Calculated properties

1. amorphous SiO$_{2}$ surface with an OH density of 4.1 nm⁻², MoCl5 adsorbed on a full inhibitor layer of butyltrihydroxysilane (bound by Si(nBu)(OH)3 + H* → SiC4H11O2* + H2O; 2.8 per nm²), 1.45 nm² cell: transition-state theory on r²SCAN+rVV10 (remark: not checked against measurements; one patch of a glass that a learned potential made; the slab has a lower form; with estimated vibrations) Arrhenius E$_{des}$ for intact molecular desorption at 400 °C 1.08 eV, log10 of the attempt frequency for molecular desorption in s⁻¹ at 400 °C 17.4, log10 of the rate coefficient for molecular desorption in s⁻¹ at 250 °C 7.0, log10 of the rate coefficient for molecular desorption in s⁻¹ at 400 °C 9.4, log10 of the rate coefficient for molecular desorption in s⁻¹ at 550 °C 10.8
2. (0001) surface of β-Si$_{3}$N$_{4}$ with 6.0 OH and 6.0 NH groups per square nanometre, HfCl4 adsorbed on a full inhibitor layer of bis(dimethylamino)dimethylsilane (bound by SiMe2(NMe2)2 + H* → SiC4H12N* + C2H7N; 2.0 per nm²), 1.50 nm² cell: transition-state theory on ωB97M-V//r²SCAN+rVV10 (remark: not checked against measurements; the slab has a lower form; with estimated vibrations) Arrhenius E$_{des}$ for intact molecular desorption at 250 °C 0.95 eV, log10 of the rate coefficient for molecular desorption in s⁻¹ at 150 °C 6.8, log10 of the rate coefficient for molecular desorption in s⁻¹ at 250 °C 8.9, log10 of the rate coefficient for molecular desorption in s⁻¹ at 350 °C 10.4
3. bare (110) face of tungsten, (cyclopentadienyl)tris(dimethylamido)hafnium adsorbed on a full inhibitor layer of N,N-dimethylaniline (bound by PhNMe2 → C8H10N* + ½ H2; 2.0 per nm²), 1.48 nm² cell: transition-state theory on optB88-vdW//r²SCAN+rVV10 (remark: not checked against measurements; with estimated vibrations) Arrhenius E$_{des}$ for intact molecular desorption at 250 °C 0.99 eV, log10 of the rate coefficient for molecular desorption in s⁻¹ at 150 °C 7.3, log10 of the rate coefficient for molecular desorption in s⁻¹ at 250 °C 9.6, log10 of the rate coefficient for molecular desorption in s⁻¹ at 350 °C 11.1